First-principles data

Crystal  Symmetry  Theory  Compression modulus [GPa]
cubic Zr3NbNi2  Fd-3m  r2SCAN  137
anti-Ruddlesden-Popper Ba4Sb2O  -  r2SCAN  38
Lu3FeCo2C3  P42/mmc  r2SCAN  138
rhombohedral TlAgF4  R-3m  r2SCAN  78
cubic Fe2Ru3IrSn2  Pn-3m  r2SCAN  225
cubic TaV4Mn  F-43m  r2SCAN  162
trigonal Co2AlSi2  P-3m1  r2SCAN  197
tetragonal TiAu4  I4/m  r2SCAN  158
hexagonal NiCu  P-6m2  r2SCAN  192
hexagonal AcVGe3  P6_3/mmc  PBEsol  103
monoclinic LiMnMoO4F  Cc  r2SCAN  63
hexagonal PtV4N3  P6_3/mmc  r2SCAN  260
Mn3CTe  P-4m2  r2SCAN  70
triclinic BaLaCoRuO6  P-1  r2SCAN+U  128
cubic ZnMo2O4  Fd-3m  r2SCAN+U  169
tetragonal YCuS2  I-42d  r2SCAN  65
MgZn2GaN3  R3m  r2SCAN  152
orthorhombic ZrTa3B6  Amm2  r2SCAN  289
rhombohedral SrAl2Sb2O7  R32  r2SCAN  65
CoFe3In3HfO12  P63mc  r2SCAN+U  182
Ti11S2  C2/m  r2SCAN  115
trigonal Mn2Co3Ir  P3m1  r2SCAN  166
HfNb2S  P4/nmm  r2SCAN  87
Cu2AlS3  Cc  r2SCAN  86